Computed values

With r²SCAN+U, we obtain for the (110) surface plane of orthorhombic Fe4Bi2O9 (space group No. 55) a γ_surf of 0.9 J/m².